Calculated properties

gas-phase dissociative ionization e⁻ + WCp2H → WCpH + Cp⁺ + 2 e⁻
functional: PBE0-D3(BJ)//ωB97X-D3(BJ)
remark: not checked against measurements
thermodynamic energy threshold E_thr at 0 K: 13.60 eV

gas-phase dissociative ionization e⁻ + Mo(vinyl)F5 → MoF5 + C2H3⁺ + 2 e⁻
functional: ωB97M-V//ωB97X-D3(BJ)
remark: not checked against measurements; far from the other functionals
thermodynamic energy threshold E_thr at 0 K: 9.73 eV

the gas-phase dissociative ionization e⁻ + Si(iPr)Cl3 → SiCl3 + iPr⁺ + 2 e⁻
functional: B2GP-PLYP-D3(BJ)//ωB97X-D3(BJ)
remark: not checked against measurements
thermodynamic energy threshold E_thr at 0 K: 11.02 eV

gas-phase dissociative electron attachment e⁻ + GaMe(vinyl) → Ga(vinyl)⁻ + CH3
functional: B2GP-PLYP-D3(BJ)//ωB97X-D3(BJ)
remark: not checked against measurements
thermodynamic energy threshold E_thr at 0 K: 1.34 eV